NbMo₃Co₃ (P6̄m2, no. 187); PET-OMat-S (machine-learned potential); GH: 115.2 GPa; Young's modulus (Voigt–Reuss–Hill average): 295.0 GPa; ω_max(Γ) of the simulation cell: 334.2 1/cm; mixing energy relative to Mo₄Co₃ and Nb₄Co₃ in the P6/mmm structure: -16.45 meV atom⁻¹; Poisson's ratio from the Hill-averaged bulk and shear moduli: 0.281; longitudinal wave velocity of the polycrystalline aggregate: 6.246 km s⁻¹